formula & space group & case & functional & result \\
\hline
MnCo$_{2}$Fe$_{3}$ & P-3m1, #164 & constrained to the Fe$_{3}$Co$_{2}$Pt lattice & WC & net magnetic moment 2.22 μB per atom \\
MoWSeS$_{2}$Te & - & 2D form, uniaxial ε = +0.8% along the shortest lattice translation & DFT (PBEsol) & calculated band gap 1.42 eV \\